Calculated properties

Formula & Case & Method & Remark & Result \\
\hline
perovskite SrZrO3 with 2 Nb for Zr and 1 Sr vacancy in 8 formula units & lowest arrangement found, stress-free, space group P1, pseudocubic axes a ≤ b ≤ c, single domain at 0 K and fixed strain & r2SCAN+rVV10 with PBEsol's Born charges and ε∞ & this method missed its lab check; the cell is polar, so this may be a frozen ferroelectric's response & isotropic average of the static dielectric tensor 53.6; static dielectric constant ε0 in the a direction 54.7; total (electronic + ionic) dielectric constant along b 54.7; static dielectric constant along c 51.6 \\
crystalline InGaZnO4 (R3m) containing 4.9×10²⁰ cm⁻³ of substitutional W on 4% of the Ga positions & crystal with Ga and Zn in separate layers, periodic array of neutral dopants, at the undoped r2SCAN lattice, site symmetry 3m, no spin-orbit coupling & TASK on r2SCAN geometries & the same calculation in HSE06 missed its lab check; another form is close in energy, and other methods may prefer it & rigid-band blue shift of the absorption edge of the undoped host at the same electron density 0.721 eV; optical mass for the same number of electrons added to the frozen bands of the undoped host 0.369 mₑ; bare plasma frequency ωp of the pristine host under rigid-band n-type doping to the same carrier density 1.35 eV \\